First-principles data

With LAK on r2SCAN geometries, we obtain for an O atom (bonded to 1 In and 2 Ga; 3.96 Å from the defect) at an O vacancy holding one H (charge +1; as H on metal; the missing O was bonded to 2 In and 2 Ga; nearest metals Ga at 1.9 Å, In at 2.1 Å, In at 2.3 Å, Ga at 2.5 Å and Ga at 3.7 Å) in amorphous In-Ga oxide (In:Ga = 1:2) (remark: such values missed their lab check; a learned potential made the glass; the structure isn't a minimum in HSE06) a C_Q (e²qQ/h) of ¹⁷O of 3.91 MHz.
With HSE06 (relaxed in HSE06), we obtain for an interstitial N2 molecule in amorphous Ga-Zn oxide (Ga:Zn = 1:5) (mean over sites beside voids) (remark: a learned potential made the glass; not checked against measurements; a lower hop is often missed; one hop doesn't show how mobile it is) a minimum activation energy for a single N₂ diffusion jump in the 0 charge state of 1.52 eV.
Calculations on a Cl atom (in C2H6ClSi; bonded to Si, and to Hf of the surface) of reacted SiMe2Cl2 (split into C2H6ClSi (on Hf and O) and Cl (on Hf)) on hydroxylated monoclinic HfO₂(-111) surface (2.3 terminal OH/nm², 2.3 bridging OH/nm²) (θ = 0.76 nm⁻²) with r2SCAN ΔSCF on r2SCAN+rVV10 geometries (remark: its lab check passed, but had no case like this; other products may be lower) yield a Cl 2p3/2 binding energy (referenced to the vacuum level of the adsorbate-free surface, calibrated to one measured line) of 204.80 eV.
Calculations on the second intermediate in the aqueous cleavage of the Si-Sb bond of SiF3-SbH2 (a cluster model of antimony-doped silicon) by F⁻ (3 further explicit waters, etchant at 1 mol/L, associative path; at this point: adduct) with ωB97M-V/SMD//B3LYP-D4 yield a WBI(Si–Sb_leaving) of 0.76, a net atomic charge of the silicon centre from intrinsic atomic orbitals of 1.72 e, an IAO charge q(Sb) of the leaving atom of -0.08 e and a WBI(Si–O, new bond) of 0.36.
Calculations on H_i in a-In-Hf-O (In:Hf = 5:1) (EF at the CBM, referenced to ½H₂) with HSE06 (relaxed in HSE06) (remark: a learned potential made the glass; the activation energy is too high, to judge by measurements on In-Ga-Zn oxides) yield a SD over samples of E_f,min + Em,LR, q = +1 of 0.07 eV.
With r²SCAN, we obtain for Mg-substituted AlP (F-43m, 1.56% Mg occupancy on the Al site, 3.8×10²⁰ cm⁻³) (regularly spaced neutral dopants, constrained to the pristine r2SCAN cell, no SO coupling) (remark: not checked against measurements) an E_VBM − EF of 0.071 eV and a height of the conduction-band minimum (CBM) above the Fermi energy of 1.963 eV.
Calculations on an In atom (bonded to 5 O; 3.61 Å from the defect) at interstitial H (charge -1; as H on metal; nearest metals Ga at 1.7 Å, In at 1.9 Å, Zn at 2.8 Å, Zn at 2.9 Å and Zn at 3.2 Å) in amorphous 1:1:2 indium-gallium-zinc oxide with r²SCAN (remark: such values missed their lab check, which had only other elements; a learned potential made the glass; usually not the lowest form at this charge) yield a ¹¹⁵In nuclear quadrupole coupling constant (C_Q) of -228 MHz and an EFG asymmetry parameter η of 0.72.
With r²SCAN, we obtain for a Ga atom (bonded to 4 O; 3.59 Å from the defect) at interstitial H (charge -1; as H on metal; nearest metals Zn at 1.7 Å, Zn at 1.7 Å, Ga at 2.5 Å, Ga at 3.1 Å and Ga at 3.3 Å) in amorphous Ga-Zn oxide (Ga:Zn = 2:1) (remark: such values missed their lab check; a learned potential made the glass; usually not the lowest form at this charge; includes a lasting rearrangement of the glass) a C_Q (e²qQ/h) of ⁷¹Ga of -6.5 MHz and an EFG asymmetry parameter η of 0.58.
Calculations on V on C's site in 3C-SiC in F-43m (charge +1, 2 unpaired electrons, V relaxed off the site, like an interstitial beside a vacancy) with HSE yield a smallest eigenvalue of the on-site force-constant matrix of V of 12.3 eV/Å², a middle eigenvalue of the on-site force-constant matrix of V of 29.3 eV/Å² and an on-site force constant of V along the stiffest direction of 31.4 eV/Å².
Calculations on In on Hf's site near the interface of amorphous HfO2 on amorphous In3GaZn2O8 (2.1 Å into the amorphous HfO2 from interface 2, at a site bonded to 7 O) with HSE (remark: one site in one model; a metastable level; the glass itself may hold the carrier; this method missed its lab check; includes rebonding) yield a vertical transition level relative to the a-In₃GaZn₂O₈ valence band maximum, q = 0 → -1 of 2.47 eV, an E(q = -1, geometry of q = 0) − E(q = -1, relaxed geometry) of 1.73 eV and a configuration coordinate displacement ΔQ for the 0/-1 transition of 7.2 amu^½ Å.
Calculations on the reaction Ru(CH2CHCH2)2(cod)* → Ru(CH2CHCH2)(cod)* + CH2CHCH2* on Ru(0001) precovered with 10.1 H per nm² (1.59 nm² cell, cod: 1,5-cyclooctadiene) with rev-vdW-DF2 (remark: this method missed its lab check on clean surfaces' barriers; the search may have missed a lower arrangement of the layer; any barrier to entering the layer is left out) yield an apparent activation energy relative to the gas-phase reactant of -0.59 eV.
Calculations on aluminum- and vanadium-codoped HfO₂, space group Pbcn (No. 60), cation-site fractions 6.25% Al and 6.25% V (stress-free, Hf₂₈Al₂V₂O₆₄ SQS supercell, one configuration) with HSE06 on r2SCAN+rVV10 geometries (remark: not checked against measurements) yield an energy relative to the polar orthorhombic Pca2_1 phase of -42.6 meV per formula unit.
With HSE, we obtain for the iron interstitial (Feᵢ) in ordered Hf₀.₅Zr₀.₅O₂ in P2₁, #4 (alloy with ordered site occupancies) a Fe–O nearest-neighbour bond length for charge -1 of 1.95 Å and a Fe–O nearest-neighbour bond length for charge -2 of 2.08 Å.
Calculations on interstitial Br in CoAl in Pm-3m (under 1 bar each of HBr and H2, if no compound forms) with PBEsol on rescaled r2SCAN geometries (remark: not checked against measurements; run without spin, though r2SCAN would give the crystal moments; the small cell strains the interstitial, raising its energy) yield a common logarithm of the equilibrium Br-to-host atom ratio in solid solution at 100 °C of -137.2, a common logarithm of the equilibrium Br-to-host atom ratio in solid solution at 400 °C of -78.3 and a common logarithm of the equilibrium Br-to-host atom ratio in solid solution at 800 °C of -50.9.
Calculations on the complex formed by boron replacing gallium and sulfur replacing nitrogen (B(Ga)–S(N)) in gallium nitride (GaN) (charge +1, Cs symmetry, local vibrational mode: the highest of 8) with PBEsol at r2SCAN's lattice yield a harm. freq. of 813 cm^-1.
With B3LYP-D4/C-PCM, we obtain for the second transition state in the aqueous cleavage of the Si-Ge bond of SiH(OH)₂-GeH₃ (a cluster model of SiGe) by OH⁻ with N(CH₃)₄⁺ (3 further explicit waters, etchant at 1 mol/L, its parts already together, associative path; at this point: Si-Ge breaks) a Si–Ge_LG distance (LG: leaving group) of 2.771 Å and a magnitude of the unstable-mode frequency of 94 cm^-1.
Calculations on the reaction Ir(CH2CHCH2)(CO)3(g) + 1/4 N2H4(g) → Ir(s) + 3/2 C2H2(g) + 3 CO(g) + 3/2 H2(g) + 1/4 N2(g) with ωB97M-V with measured sublimation enthalpies (remark: this method missed its lab check) yield a 298 K reaction enthalpy of 3.84 eV.
Calculations on the platinum interstitial (Ptᵢ) in Ge (neutral defects at 1e20 cm⁻³) with HSE06 (partly with r2SCAN force constants) + T-matrix and Boltzmann transport (remark: the same calculation in r2SCAN missed its lab check; from a small supercell, whose images affect the defect strongly; rough, as an atom is too loosely held to be harmonic) yield a relative reduction in κph (300 K) of 56 % and an excess thermal resistivity at room temperature of 19 m K/kW.
Calculations on interstitial iron near the interface between Si₄O₅N₂ and Si(001) (0.2 Å into the Si from interface 2, bonded to 1 N + 4 Si at charge +2, bonded to 1 N + 5 Si at charge -1) with HSE (remark: one site in one model; this method missed its lab check) yield an isotropic 57Fe hyperfine parameter at the most spin-polarized atom in charge state +2 of -25.2 MHz.
With rev-vdW-DF2, we obtain for the reaction HCOOH* → HCOO* + H* on Mo(110) with 1.1 toluene per nm² preadsorbed (A = 1.75 nm²) (remark: not checked against measurements) a surface reaction energy ΔE, each adsorbate in its own cell of -1.21 eV.
Calculations on F-43m GaSb with [Mg_Ga] = 1.1×10²¹ cm⁻³ (6.25% of Ga sites) (neutral dopants in a periodic supercell, lattice constants fixed at the undoped r2SCAN+rVV10 values, without SOC) with LAK on r2SCAN geometries (remark: not checked against measurements) yield a calculated bandgap of the undoped material of 0.754 eV.
Calculations on SiH(NMe2)3 adsorbed on fluorinated β-Ga2O3(010), with 2.9 terminal F and 8.7 bridging F per nm² (intact molecule, surface coverage 0.73 nm^-2) with r2SCAN+rVV10 (remark: the surface is metastable, as it has a lower form) yield a surface deformation energy of 1.91 eV, an adsorbate deformation energy of 2.41 eV, a ΔE_int of the deformed adsorbate and slab of -7.28 eV and a nonlocal dispersion component of E_ads of -0.82 eV.
With HSE, we obtain for the complex formed by nitrogen replacing oxygen and nitrogen replacing oxygen (N(O)–N(O)) in rhombohedral perovskite LaAlO₃ (lowest-energy configuration for each charge state) (remark: rough, as the host's stress is far from linear; the supercell may bias an open shell's anisotropy; not checked against measurements) a hydrostatic strain-induced shift in formation energy for charge state q = +3 at ΔV/V = -1.5%, with EF at the valence band maximum of 278 meV, a hydrostatic strain-induced shift in formation energy for charge state q = +3 at ΔV/V = +1.5%, with EF at the valence band maximum of -283 meV, a formation enthalpy change of the defect in charge state +3 with +2% equibiaxial strain in the (001) plane, Fermi energy at the valence-band edge of -397 meV, an E_form(ε = -1%) − E_form(ε = 0), uniaxial σ ∥ [100], q = +3, EF = EV, lowest-energy orientation of 291 meV and an E_form(ε = +1%) − E_form(ε = 0), uniaxial σ ∥ [100], q = +3, EF = EV, lowest-energy orientation of 18 meV.
Calculations on N on O's site next to interstitial Cu in α-Al2O3 in R-3c (charge +3, spin 3/2, about C1 symmetry, nucleus: O with 4 Al at 1.90 to 2.13 Å and 1 Cu at 1.92 Å, 2.74 Å from the atom with the most spin, mean of 2 alike) with PBEsol on HSE06 geometries yield a ¹⁷O Fermi contact term of -11.1 MHz, an anisotropic ¹⁷O hyperfine coupling constant b (A∥ = a + 2b) of -9.33 MHz and an integrated spin magnetization in the atom's Voronoi volume of 0.160 electrons.
With B3LYP-D4/C-PCM, we obtain for the aqueous cleavage of the Si-N bond of Si(NHSiH3)2(OH)-NHSiH3 (a cluster model of silicon nitride) by acetic acid (3 further explicit waters, etchant at 1 mol/L, associative path) (remark: this method missed its lab check; ωB97M-V's Si-N barriers are far below those from measured etch rates) a Gibbs free energy increase at 25 °C between the two points that define the ωB97M-V barrier of 54.4 kJ/mol.
With RPBE//rev-vdW-DF2, we obtain for the reaction NiCl₂* → NiCl* + Cl* on Ni-terminated δ-Ni₂Si(100) (axes b < a < c) precovered with 7.6 CH₃ per nm² (A = 1.05 nm²) (remark: the surface itself rearranges; the layer rearranges into a higher form than its reference, and a lower one may exist; the saddle has no imaginary mode on a rigid slab; the search may have missed a lower arrangement of the layer) a reverse Ea relative to isolated adsorbed products of 0.85 eV.
With r²SCAN, we obtain for carbon replacing tantalum (C(Ta)) in Aurivillius-phase SrBi₂Ta₂O₉ in Cmc2₁, #36 a C–O nearest-neighbour bond length for charge +3 of 1.29 Å, a displacement of C from the lattice site in charge state +3 of 1.19 Å, a C–O nearest-neighbour bond length for charge -1 of 1.26 Å and a displacement of C from the lattice site in charge state -1 of 1.24 Å.
With PBE0-D3(BJ)/SMD//B3LYP-D4, we obtain for the cleavage of the Si–O bond in the Al silicate model cluster Si(OH)₃-OAl(OH)₂(H₂O) by aqueous HF in the presence of H₃O⁺ (extra explicit H2O: 3, etchant: 1 mol/L, preassociated, mechanism: associative) (remark: this method missed its lab check; includes the metal's uptake of water; the metal may hold too few waters; forms with a further bridge, which can be much lower, were left out) a relative Gibbs energy of the post-reaction complex (25 °C, separated reactants as zero) of -40.4 kJ/mol.
Calculations on tungsten replacing osmium (W(Os)) in OsAl intermetallic in Pm-3m, #221 (rich limits from the elemental reference phases or the onset of spontaneous vacancy formation, neglecting secondary compound phases) with optB86b-vdW on r2SCAN geometries (remark: not checked against measurements; may not be converged with the cell's size) yield a W impurity formation energy in the Os-rich limit, referenced to bulk W of 1.10 eV and a W impurity formation energy in the Al-rich limit, referenced to bulk W of 0.37 eV.
With r²SCAN, we obtain for the complex formed by hafnium replacing aluminum and zirconium replacing aluminum (Hf(Al)–Zr(Al)) in aluminum nitride (AlN) (lowest-energy configuration for each charge state) (remark: not checked against measurements) a lowest principal value of the elastic dipole tensor for q = +1, EF = E_VBM (positive = expansive) of 20.4 eV, an intermediate principal value of the elastic dipole tensor (positive = expansive) for charge state +1, Fermi level at the VBM of 24.0 eV and a largest principal elastic dipole component, q = +1, Fermi level referenced to and set at the VBM (positive sign for lattice dilation) of 25.8 eV.
Calculations on an In atom (neighbours O at 2.11, 2.18, 2.22, 2.32 and 2.50 Å; H at 1.75 Å; nearest metal In at 3.17 Å; 1.75 Å from the defect) at interstitial H (charge -1; as H on metal; nearest metals In at 1.8 Å, In at 2.1 Å, In at 2.8 Å, Ga at 3.1 Å and In at 3.2 Å) in amorphous 2:1:1 indium-gallium-zinc oxide with LAK on r2SCAN geometries (remark: such values missed their lab check, which had only other elements; a learned potential made the glass; usually not the lowest form at this charge) yield a ¹¹⁵In nuclear quadrupole coupling constant (C_Q) of -389 MHz and an EFG asymmetry parameter η of 0.83.
Calculations on Hf(MeCp)2(NH3) adsorbed on Hf/N-terminated HfN(100) with RPBE//rev-vdW-DF2 (remark: the same calculation in rev-vdW-DF2 missed its lab check; some starts fell apart, so it may be short-lived) yield a formation energy relative to Hf(s), CH₄(g), NH₃(g) and H₂(g) of 14.48 eV.